Simulation summary

MgZn2S2Se [I-4m2] | PBE+D3(BJ) | reciprocal of the direction-averaged inverse hole effective mass 0.405 m_0
ordered YbSe0.25S0.75 [Pm-3m] | r2SCAN+rVV10 | reciprocal of the direction-averaged inverse hole effective mass 0.396 m_0